Calculated properties

r2SCAN+rVV10 gives a surface O atom (bonded to 3 Al; 3.2 Å below the adsorbate-free surface's top heavy atom) beside reacted H2O (split into OH (on Al) and H (on O)) on clean amorphous Al2O3 surface (θ = 0.90 nm⁻²) (remark: one small patch, and a learned potential made the glass; other products may be lower) a smallest bonded O–Al distance of 1.80 angstrom and a d_max(O–Al) of 1.96 angstrom.